According to PBEsol, the (11-20) surface plane of WTiSi$_2$C$_4$ (P3m1) (7.9 Å thick layer) has a surface energy γ of 2.27 J m⁻².